HSE06 run on ScHfSb in No. 129, W_Sc, 1 out of 8 finished: electronic density of states near the Fermi level (within about 0.4 eV) = 0.583 states/eV per atom
LAK run on Mg12PdIn3 in No. 123 finished: electronic density of states near the Fermi level (within about 0.4 eV) = 0.357 states/eV per atom
MS0 run on Sc2Se in P63/mmc, S substituting for Se, 1 in 8 finished: electronic density of states near the Fermi level (within about 0.4 eV) = 1.204 states/eV per atom
HSE06+D3(BJ) run on Hf2Ta2Se7Te in Pm, neutral Ta vacancy (site 2 of 2), 24-atom cell finished: electronic density of states near the Fermi level (within about 0.4 eV) = 0.236 states/eV per atom
HISS run on ZrTa2 in No. 194, Ti_Ta (6-fold site), 1 out of 24 finished: electronic density of states near the Fermi level (within about 0.4 eV) = 1.392 states/eV per atom
r²SCAN+SOC run on C15 TiCr2 finished: electronic density of states near the Fermi level (within about 0.4 eV) = 0.593 states/eV per atom
HSE06 run on Zr6RhSb2 in No. 157 finished: electronic density of states near the Fermi level (within about 0.4 eV) = 0.559 states/eV per atom
r²SCAN+rVV10 run on FePd7 in No. 225, neutral v_Pd (next to 12 Pd), 32-atom host supercell finished: electronic density of states near the Fermi level (within about 0.4 eV) = 0.976 states/eV per atom, spin polarisation of the electronic states near the Fermi level = -43.38 %, net spin magnetization integrated over the cell = 23.77 μ_B, highest spin moment of any atom = 3.618 μ_B